orthorhombic W₃Lu₂O₁₂ by DFT-HSE06 => calculated bandgap 6.2 eV
ThTeS (R3m, rhombohedral) by HSE06+D3 => calculated bandgap 2.2 eV